Calculated properties

- MgO (Fm-3m), vacancy of Mg, charge 0, spin 1, about D4h symmetry, nucleus: Mg with 6 O at 2.01 to 2.23 Å, 2.23 Å from the atom with the most spin, mean of 2 alike: HSE (remark: HSE06, which gave the structure, may spread the hole too far; the isotropic part lacks core polarization) ²⁵Mg A-tensor eigenvalue closest to zero 1.94 MHz, intermediate-magnitude principal value of the ²⁵Mg hyperfine tensor 3.23 MHz, magnesium-25 hyperfine interaction along the principal axis of strongest coupling 3.23 MHz
- quartz (SiO2) (P3221), F(O)-Mg(Si) pair, charge 0, spin 1/2, about C1 symmetry, nucleus: Mg with 3 O at 1.82 to 1.99 Å and 1 F at 1.95 Å, part of the defect, 1.99 Å from the atom with the most spin: HSE (remark: HSE06, which gave the structure, may spread the hole too far; the isotropic part lacks core polarization) ²⁵Mg A-tensor eigenvalue closest to zero 2.62 MHz, intermediate-magnitude principal value of the ²⁵Mg hyperfine tensor 3.44 MHz, magnesium-25 hyperfine interaction along the principal axis of strongest coupling 3.55 MHz
- β-Si3N4 (P63/m), Mg on Si's site next to a vacancy of N, charge 0, spin 1/2, on the N site with 3 Si at a mean 1.73 Å, about Cs symmetry, nucleus: Mg with 3 N at 1.93 to 1.94 Å, part of the defect, 3.2 Å from the atom with the most spin: HSE (remark: this charge is never the stable one; the isotropic part lacks core polarization) ²⁵Mg A-tensor eigenvalue closest to zero -7.58 MHz, intermediate-magnitude principal value of the ²⁵Mg hyperfine tensor -7.67 MHz, magnesium-25 hyperfine interaction along the principal axis of strongest coupling -12.3 MHz